Computed values

When B3 ZnO is calculated with HSE06+D3, the calculated direct gap Eg^dir is 2.43 eV and the density ρ is 5.79 g/cm3. Measurements on it find a band gap of 3.27 eV (zinc blende). Measurements on ZnO (zincite, P63mc) find a density of 5.66 g/cm³ (293 K).